Crystal & Space group & System & Functional & Remark & Result \\
\hline
adsorbate-free Ir(111) surface & - & ordered monolayer of the phosphonic acid C8H19O3P (R-PO(OH)2 → RPO3* + H2, R = octyl), Γ = 4.49 molecules nm⁻², 2/cell & rev-vdW-DF2 & - & tail gauche bond count 0 per cell; mean count of surface attachment bonds 3 per molecule; mean bonding distance between oxygen in the molecule and iridium in the surface 2.06 Å \\
α-cristobalite SiO₂(101) with a single-silanol surface concentration of 4.9 × 10¹⁴ cm⁻² & - & reaction O-Si(SiCl3)Cl2* + OH → O-Si(SiCl3)Cl(OH)* + Cl (ligand's substitution by a radical; following O-H* + Si2Cl6 → O-Si(SiCl3)Cl2* + HCl; the grafted Si is bonded to one O of the surface; SiCl3 = trichlorosilyl), lateral cell size 1.63 nm² & r2SCAN+rVV10 & - & zero-point vibrational energy (ZPVE) correction to the barrier from the adsorbed state 0.01 eV; ZPE contribution to the barrier height measured from the separated reactants 0.08 eV; ZPE correction to the pre-reaction adsorption energy 0.07 eV; ΔZPVE from isolated reactants to isolated products 0.11 eV \\
Ga₃AlP₄ (gallium aluminum phosphide) & P-43m, cubic & Mo replacing Ga, alloy with an ordered atomic arrangement & DD-RSH-CAM & - & ZPL energy for electron capture by the +1 charge state 1.20 eV; structural relaxation energy after a defect of charge +1 captures an electron 0.09 eV; emission maximum assuming radiative electron capture by a center of charge +1 1.11 eV; luminescence band width at 300 K for capture of an electron by the defect with charge +1 0.16 eV \\
amorphous HfO₂ with 6.7 × 10¹⁴ OH groups/cm² & - & reaction O-ZrCl3* + H2O → O-ZrCl2(OH)* + HCl (co-reactant's ligand exchange; following O-H* + ZrCl4 → O-ZrCl3* + HCl; the grafted Zr is bonded to one O and one OH of the surface), lateral cell size 1.19 nm² & transition-state theory on r2SCAN+rVV10 & this method missed its lab check on barriers; a higher saddle may lie on the way; one patch of a glass that a learned potential made; the barrier may be largely the molecule's release from another site; the products lie above the transition state; the saddle may be that of another motion & decadic logarithm of the unimolecular rate constant (s⁻¹) for reaction of the adsorbed complex at 400 °C 7.6 \\
gallium zinc oxide (amorphous, 1 Ga per 1 Zn) & - & Zn atom (bonded to 4 O; 3.10 Å from the defect) at interstitial H (charge +1; as a hydroxyl; nearest metals Ga at 2.4 Å, Ga at 2.5 Å, Zn at 2.8 Å, Zn at 2.8 Å and Ga at 3.0 Å) & HSE06 on r2SCAN geometries & such values missed their lab check; a learned potential made the glass & C_Q(⁶⁷Zn) 6.0 MHz \\
2H-WS₂:Si (P63/mmc, [Si] = 7.7×10²⁰ cm⁻³, 2.08% of S sites) & - & bulk layered compound, periodic impurities in the neutral charge state, lattice vectors from r2SCAN+rVV10 before doping, SOC off & HSE06 on r2SCAN+rVV10 geometries & not checked against measurements & ratio of doped to undoped valence-band velocity, folding-corrected, at the level for one hole per dopant 0.71; retained unfolding weight (valence band, at the level for 1 hole per dopant) 64 %; Si character of the VB at the one-hole-per-dopant Fermi level 4.2 %; percentage of valence-band character on the replaced atom in the pristine host at the Fermi energy set by one hole per dopant 0.7 % \\
amorphous mixed oxide of indium, gallium and zinc in the atomic proportions 2:3:1 & - & Ga atom (bonded to 4 O; to 5 O without the defect; 2.77 Å from the defect) at interstitial H (charge -1; as a hydroxyl; nearest metals In at 2.6 Å, Ga at 2.6 Å, In at 2.7 Å, Ga at 2.8 Å and In at 2.8 Å) & r²SCAN & not checked against measurements; a learned potential made the glass; metals trap two of the electrons, and in HSE06 such forms are almost never as stable as charge +1; includes a lasting rearrangement of the glass; without the cell's charged background, about 0.2 eV higher per unit of positive charge; with the core hole its sign may differ & initial-state Ga 1s core-level shift (CLS) from the mean Ga binding energy in the defect-free film 0.01 eV; initial-state ΔBE(Ga 1s) vs. the same atom without the defect 0.09 eV \\
H-terminated Ge(111) (one H per surface Ge atom) & - & etch step (*Ge)GeCl3 + HF(g) → *GeH + GeCl3F(g) (HF breaking the last Ge-Ge back bond), 1.25 nm² slab model & rev-vdW-DF2//r2SCAN+rVV10 & r2SCAN+rVV10 missed its lab check on barriers & E(TS) − E(adsorbed reactants) 2.15 eV; energy of the transition state with respect to the infinitely separated reactants 1.90 eV; activation energy of the reverse reaction starting from the adsorbed products 1.52 eV \\